ordered Ga0.75Al0.25P (P-43m, #215), Mo_i, an ordered alloy / DD-RSH-CAM / nearest-neighbor Mo-Ga distance (charge state +3) 2.64 Å / nearest-neighbor Mo-Al distance (charge state +2) 2.56 Å / nearest-neighbor Mo-Al distance (charge state +1) 2.55 Å / nearest-neighbor Mo-Ga distance (charge state 0) 2.52 Å